DFT results

* Cu2O (copper oxide) (Pn-3m, #224), defect pair of nitrogen replacing oxygen and zinc replacing copper, charge 0, C3v symmetry, local vibrational mode: the 2nd highest of 2, 2-fold degenerate: RPBE at r2SCAN's lattice (remark: its lab check passed, but had no case like this) harmonic wavenumber 699 cm-1
* N monomer on Re(0001): transition-state theory on RPBE with r2SCAN+rVV10's prefactor (remark: the same calculation in r2SCAN+rVV10 missed its lab check on barriers) surface-diffusion hop rate per path, lowest-barrier direction, 25 °C 5600 s⁻¹, surface-diffusion hop rate per path, lowest-barrier direction, 100 °C 400000 s⁻¹, surface-diffusion hop rate per path, lowest-barrier direction, 250 °C 5.3e+07 s⁻¹, surface-diffusion hop rate per path, lowest-barrier direction, 400 °C 7.9e+08 s⁻¹
* substitutional Co at the Ru site of the Σ5 (210)[001] symmetric tilt grain boundary in CsCl-type RuAl, on the most open Ru site of the GB, 1 solute/1.19 nm²: r2SCAN (remark: not checked against measurements) segregation energy from substitutional solution in the RuAl bulk (negative when the solute is bound) -0.27 eV
* amorphous InGaZnO4, In atom (neighbours O at 2.04, 2.06, 2.13, 2.19 and 2.20 Å; nearest metal Ga at 2.85 Å; 7.24 Å from the defect) at an O vacancy holding one H (charge 0; as H on metal; the missing O was bonded to 1 In, 1 Ga and 2 Zn; nearest metals Zn at 2.0 Å, Zn at 2.0 Å, Ga at 2.5 Å, In at 2.6 Å and Ga at 3.3 Å): HSE06 on r2SCAN geometries (remark: a learned potential made the glass; this form is never the stable one in HSE06) s-channel spin population in the atom's projector augmented-wave sphere 0.002 electrons, p spin population ρp inside the atom's PAW sphere 0.000 electrons, nd↑ − nd↓ in the atom's PAW sphere 0.001 electrons
* Si (Fd-3m), Zr on Si's site at the perfect screw dislocation, Burgers vector 1/2⟨110⟩, line along ⟨110⟩, core structure: glide set, reconstructed with a double period, one defect per 15.4 Å of line: r2SCAN shortest interatomic distance from Zr in the bulk crystal (charge state 0) 2.54 Å, Löwdin charge of Zr in the bulk, charge state 0 0.62 e, relaxation volume Ω_rel in the bulk for charge state 0 6.6 Å3
* Q³ α-cristobalite SiO2(101) surface (4.9 SiOH nm⁻²), band of the rock of CH3 bonded to Si (the highest in wavenumber of 3 such; 3 modes per cell) at the reacting site before the step O-SiMe3* + SiH(NMe2)3 → O-SiH(NMe2)2* + SiMe3(NMe2) (earlier: SiMe3(NMe2) binds at O-H and loses NMe2 as HNMe2), cell covering 1.6 square nanometres: PBEsol (remark: not checked against measurements; rough, from few k-points) integrated IR absorption intensity per cell, summed over both in-plane polarisations 380 km/mol
* alpha-Al2O3 (R-3c), Li on Al's site, charge -1, spin 1/2, about C1 symmetry, nucleus: O with 4 Al at 1.87 to 2.01 Å, 2.49 Å from the atom with the most spin: HSE06 smallest-magnitude principal value of the ¹⁷O hyperfine tensor 2.75 MHz, oxygen-17 hyperfine interaction tensor eigenvalue with the middle absolute value 2.84 MHz, oxygen-17 hyperfine interaction tensor eigenvalue farthest from zero -56.7 MHz, core-polarization contribution to the ¹⁷O isotropic hyperfine coupling constant 16.4 MHz
* reaction Ni(dmap)* + H* → Ni* + Hdmap* on Ni/Si-terminated NiSi(010) (axes b < a < c), Hdmap: 1-dimethylamino-2-propanol, dmap: 1-dimethylamino-2-propoxide: harmonic transition-state theory on rev-vdW-DF2 (remark: this method missed its lab check on barriers; only an estimate, as no saddle converged) log10 k_fwd (s⁻¹ per site, unit coverages) at 200 °C -5.8, log10 k_fwd (s⁻¹ per site, unit coverages) at 300 °C -2.5, log10 k_fwd (s⁻¹ per site, unit coverages) at 400 °C -0.1, log10(k_rev/s⁻¹) at 300 °C, per site at unit coverages 11.3
* In-Ga-Zn oxide (amorphous, 1:2:1 metal atomic ratio), O atom (bonded to 2 Ga and 2 Zn; 3.39 Å from the defect) at an O vacancy (charge 0; the missing O was bonded to 2 Ga and 1 Zn; nearest metals Ga at 1.6 Å, Ga at 1.9 Å, Zn at 2.6 Å, Ga at 3.0 Å and Ga at 3.1 Å): r2SCAN (remark: not checked against measurements; a learned potential made the glass; with the core hole its sign may differ) O 1s binding energy shift in the initial-state approximation, relative to the O mean in the pristine film 0.64 eV, ΔEB(O 1s, initial state) with respect to the same site in the defect-free cell -0.16 eV
* SiO2/GaN(1-100) interface, Si atom (bonded to 3 O at 1.58 to 1.71 Å and 1 N at 1.82 Å; 2.7 Å from the defect's centre; 0.9 Å into the amorphous SiO2 from the interface) at an O vacancy (charge +2; 1.4 Å into the amorphous SiO2 from the interface) in a stack: r2SCAN ΔSCF on HSE06 geometries (remark: atoms' shifts narrowly missed their lab check; one small model of the interface; the frozen core made Si's shifts 12% too large in test molecules) change in the same atom's Si 2p binding energy on introducing the defect 1.23 eV
* wurtzite-type AlN(0001) capacitor with Ti-terminated TiN(111) electrodes at zero bias, 8 cation planes thick, rock-salt TiN strained to fit the film, abrupt single-domain model, with 1/3 N added for each outermost cation at its top interface, polarized away from the top interface: PBEsol on r2SCAN+rVV10 geometries (remark: not checked against measurements) out-of-plane electric field Ez inside the film (negative if antiparallel to P) -2.6 MV/cm
* HfZrO4 (hafnium zirconium oxide) (Pc, #7), defect pair of nitrogen replacing oxygen and nitrogen replacing oxygen, polar orthorhombic phase, Hf and Zr in alternate (001) planes, charge +3, spin 1/2, on the O site with 2 Hf and 1 Zr at a mean 2.11 Å and the O site with 2 Hf and 2 Zr at a mean 2.19 Å, about C1 symmetry, nucleus: O with 2 Zr at 1.97 to 2.15 Å and 1 Hf at 2.09 Å, 3.07 Å from the atom with the most spin: DD-PBE0 on HSE06 geometries ¹⁷O A_iso -1.81 MHz, ¹⁷O anisotropic HFCC A_aniso (A∥ = A_iso + 2A_aniso) -4.04 MHz, Voronoi atomic spin population ρ 0.026 electrons
* fluorinated rutile SnO2(110) surface with F coverage of 9.3 nm⁻², reaction Sn* + 4 F* + H(Me2amd)(g) → Sn vacancy + SnF3(Me2amd)(g) + HF(g) (Me2amd = N,N'-dimethylacetamidinate) at a top Sn atom (originally bonded to 5 O and 1 F), simulation cell with a 1.29 nm² cross-section parallel to the surface: HSE06-D3(BJ)//r2SCAN+rVV10 (remark: r2SCAN+rVV10 missed its lab check on which materials etch; sensitive to the slab's thickness) net reaction energy per atom removed 5.03 eV
* N_O in amorphous Ga-Zn oxide (Ga:Zn = 1:1), at an O position whose bonds measured 1.86 and 1.87 Å to Ga and 1.93 Å to Zn before the defect was introduced: DD-PBE0 (remark: a learned potential made the glass; not checked against measurements, and a related check on crystals missed; a single hole may be bound too weakly; one site in one model) effective U of the defect 0.90 eV
* an extra O atom in amorphous W39Si23N38, in one cell, at the highest saddle of the easiest endless path, with nearby atoms Si 1.70, Si 1.76, Si 1.83, W 2.42 Å away, without zero-point energy: PBEsol on rescaled r2SCAN geometries (remark: not checked against measurements; a site's energy may be too low, if the glass itself settled; a cell of the glass isn't fully settled; the settled glass's own saddles weren't calculated, which makes the barrier unsure; a most stable site has a host atom moved to another place, and a lower one may have been missed; a lower path may have been missed; for H in metallic glasses such barriers are mostly above the measured ones; a learned potential made the glass) Ea,diff 3.33 eV
* the reaction Ir(EtCp)(chd)* → Ir(cyclo[C(CHCH3)CHCHCHCH])(chd)* + H* on Ir(211), chd: 1,3-cyclohexadiene: harmonic transition-state theory on RPBE//rev-vdW-DF2 (remark: an adsorbate's ring lies on the surface, and has nearly left its metal; the saddle is mainly another motion than the bond's breaking) log10 of the forward rate coefficient in s⁻¹ at 200 °C 8.4, log10 of the forward rate coefficient in s⁻¹ at 300 °C 9.1, log10 of the forward rate coefficient in s⁻¹ at 400 °C 9.5, log10(k_rev/s⁻¹) at 300 °C, per site at unit coverages -1.5